tetragonal LaPd₂PtSi (space group P4mm, no. 99) / DFT-r2SCAN / resistivity × MFP, worst axis 21.3 ×10⁻¹⁶ Ω m²
tetragonal BaCaIr₂Si₂ (space group P4mm, no. 99) / r2SCAN+rVV10 / resistivity × MFP, worst axis 25.5 ×10⁻¹⁶ Ω m² / degree of transport spin polarisation -11 %
orthorhombic LaMnSi₂ (space group Pnma, no. 62) / DFT-r2SCAN / resistivity × MFP, worst axis 55.4 ×10⁻¹⁶ Ω m²
tetragonal Sc₃Ru₂Ga (space group P4/mmm, no. 123) / DFT-r2SCAN / resistivity × MFP, worst axis 19.3 ×10⁻¹⁶ Ω m²